DFT results

the TaYN2O(010) surface (Pmc2_1) (12.2 Å film) was studied in r2SCAN+D3(BJ), where its E_vac − E_VBM equals 5.2 eV. Within vdW-DF-cx, the MoSi2O6(001) surface (C2/c) (7.3 Å film) is found to have an E_vac − E_VBM of 6.1 eV. the CoBaF6(11-20) surface (R-3m) (10.9 Å film) was studied in MS0, where its E_vac − E_VBM equals 8.6 eV. Within hybrid DFT (HSE06), the (100) surface of FrLiPo (P4/nmm) (15.4 Å film) is found to have an E_vac − E_VBM of 4.0 eV.